First-principles data

crystal, space group, system, theory, result, experiment
ordered Hf0.5Zr0.5Si2, Pmma, -, DFT (PBE), lattice constant a 3.674 Å; lattice constant b 3.696 Å; lattice constant c 14.70 Å; density 6.357 g/cm³; mean distance to the nearest neighbour 2.580 Å; shortest distance between two atoms 2.415 Å, -
InYAl2N4 (indium yttrium aluminum nitride), P-42m, "carbon substitutional on nitrogen (CN), x_C = 6.25%", DFT (PBEsol), lattice constant a 4.688 Å; lattice constant c 4.872 Å; mean distance from the doped site to its 4 nearest neighbours 2.128 Å; change in volume per atom 0.699 %, -
Ti-Nb-Al compound TiNb2Al9, C2/m, -, DFT (PBEsol), lattice constant a 9.387 Å; lattice constant b 3.817 Å; lattice constant c 11.47 Å; density 4.218 g/cm³; mean distance to the nearest neighbour 2.696 Å; β of the conventional cell 114.1 °, -
half-Heusler ScNiSb, -, "cobalt substitutional on nickel (CoNi), substitution level 1/8", DFT (PBE), lattice constant a 6.119 Å; mean distance from the doped site to its 8 nearest neighbours 2.626 Å; change in volume per atom -0.018 %, -
ZnCd5Te6, P31m, -, DFT (PBEsol), lattice constant a 7.823 Å; lattice constant c 7.417 Å, -
K2NaCl3 (potassium sodium chloride), P-3m1, biaxial ε∥ = +1.5% in (0001) ∥ {111}_cubic, DFT (PBEsol), lattice constant a 4.314 Å, -
TiSn2S4Se2, P3m1, -, r²SCAN+D3(BJ), lattice constant a 3.635 Å; lattice constant c 17.90 Å, -
GaSb (gallium antimonide), -, -, DFT (PBEsol), lattice constant a 6.114 Å; density 5.564 g/cm³; mean distance to the nearest neighbour 2.648 Å; mean distance from Ga to its 4 nearest neighbours 2.648 Å, "a = 6.096 Å (zincblende, 298 K), density = 5.61 g/cm³ (300 K)"